RPBE//rev-vdW-DF2 gives Ru(CH3)(CO)* → Ru(CH3)* + CO* on Ru(0001) (remark: this method puts whole depositions too far uphill) a reaction energy (each species adsorbed separately) of -0.23 eV.
scalar-relativistic MP2 predicts that an isolated pair of neutral Ne and Fe atoms (lowest electronic state found, spin-unrestricted) (remark: unlike r2SCAN's) has a net number of unpaired spins (0.25 Å apart) of 0.00.
transition-state theory on ωB97M-V//r2SCAN+rVV10 gives the reaction O-H* + Ru(tmm)(CO)3 → O-Ru(CO)3(tmm·H)* (Ru(tmm)(CO)3 = tricarbonyl(trimethylenemethane)ruthenium) at a full inhibitor layer of (dimethylamino)trimethylsilane (bound by SiMe3(NMe2) + H* → SiC3H9* + C2H7N; 2.0 per nm²), less one molecule per cell, on β-Si3N4(0001) with mixed OH/NH termination (6.0 and 6.0 groups per nm², respectively) (1.50 nm² cell, gas at 10 Pa) (remark: not checked against measurements; the slab has a lower form; with estimated vibrations) a Arrhenius activation energy of the reaction from the adsorbed state (250 °C) of 1.41 eV, a log10 of the rate constant of the reaction from the adsorbed state in s⁻¹ (250 °C) of -1.0, a log10 of the reverse rate constant in s⁻¹ (250 °C) of 0.5 and a log10 of the forward rate per site in s⁻¹, ignoring the reverse reaction (250 °C) of -8.1.
HSE06 predicts that the V(Hf) defect in HfO2 in Pca2_1, #29 (charge -1, spin 1/2, about C1 symmetry, nucleus: Hf with 7 O at 2.05 to 2.31 Å, 4.16 Å from the atom with the most spin) (remark: the state is in doubt; the electron may be partly the host's own) has a net spin on the atom (in its Voronoi cell) of 0.000 electrons.
RPBE//rev-vdW-DF2 predicts that an adlayer of atomic O on Si-terminated MnP-type RhSi(011) (axes b < a < c) (1.58 nm² cell) (remark: not checked against measurements; the surface itself rearranges; lies above a mixture of thinner and denser layers in rev-vdW-DF2) has a mean formation energy per adsorbate (5.1 per nm², against O2(g)) of -2.00 eV and a mean formation energy per adsorbate (7.6 per nm², against O2(g)) of -2.16 eV.
r2SCAN+rVV10 predicts that one HCl molecule in a-SiC:H with 42 at.% H (modeled as Si40C44H60) (at one cell's bottleneck, in a ring of 10 Si and 10 C atoms, centred 1.63 Å from the nearest atom of the undisturbed glass, closest contact H to H 1.46 Å) (remark: not checked against measurements; the glass is a bond-switching model; for the intact gas, which may also react with the glass) has a barrier to permeation (highest point of the easiest path through the glass, relative to the free gas) of 2.15 eV, a barrier to diffusion (highest point of the easiest path through the glass, relative to the lowest site) of 2.68 eV and a zero-point correction to the barrier to permeation of 0.07 eV.
optB88-vdW//rev-vdW-DF2 gives Nb(CH3)3Cl* → Nb(CH3)3* + Cl* on the Si-terminated NbSi2(10-12) surface (remark: this method puts whole depositions too far uphill; the surface itself rearranges) a reaction energy (each species adsorbed separately) of -0.55 eV.
ωB97M-V//r2SCAN+rVV10 gives the reaction Mo(CO)6 → Mo(CO)5* + CO at a full inhibitor layer of butylphosphonic acid (bound by BuPO3H2 + OH* → PC4H10O3* + H2O; 3.4 per nm²) on a-SiO2 with a surface OH coverage of 4.1 per nm² (1.45 nm² cell) (remark: not checked against measurements; one patch of a glass that a learned potential made; the slab has a lower form) a reaction energy (from the separated reactants to the adsorbed products) of 1.33 eV and a reaction energy (from the separated reactants to the separated products) of 1.59 eV.
PBEsol predicts that the Co(Zr) defect in Al3Zr in I4/mmm, #139 (D023 structure) (remark: not checked against measurements; it's magnetic in only some functionals) has a formation energy relative to that of Co's most stable site (extreme Al-rich limit, where a native defect costs no energy) of 0.00 eV, a formation energy relative to that of Co's most stable site (extreme Zr-rich limit, where a native defect costs no energy) of 2.44 eV and a formation energy relative to that of Co's most stable site (chemical potentials midway between their two extremes) of 0.70 eV.
r2SCAN+rVV10//rev-vdW-DF2 predicts that the reaction Mo(N(CH3)2)4(g) + 4 (CH3)2NNH2(g) → Mo(s) + 4 CH3NCH2(g) + 8 HCN(g) + 14 H2(g) (remark: this method missed its lab check, putting depositions too far uphill) has an electronic reaction energy of 17.40 eV, a reaction free energy with each gas at 1 bar (200 °C) of -0.36 eV, a reaction free energy with each gas at 1 bar (300 °C) of -3.29 eV and a reaction free energy with each gas at 1 bar (400 °C) of -6.25 eV.
HSE06 predicts that the polar Pca2₁ phase of Hf0.5Zr0.5O2 with 6.25 cat.% V and N on 3.12% of anion sites (stress-free, one quasi-random Hf15Zr15V2O62N2 cell, single domain, axis 1 the long one and 3 along the polarization as counted from fluorite) (remark: not checked against measurements; functionals disagree widely) has a piezoelectric constant d33 of -1.5 pm/V and a piezoelectric constant d33,f of a clamped film (along c) of -3.82 pm/V.
HSE06 on r2SCAN geometries predicts that an O atom (bonded to 2 In and 2 Zn; 3.93 Å from the defect) at interstitial H (charge +1; as a hydroxyl; nearest metals Zn at 2.4 Å, In at 2.5 Å, Zn at 2.8 Å, Zn at 2.9 Å and Ga at 3.2 Å) in underdense amorphous InGaZnO4 of density 4.75 g/cm³ (remark: such values missed their lab check; a learned potential made the glass; includes a lasting rearrangement of the glass) has a quadrupole coupling C_Q of ¹⁷O of -2.33 MHz.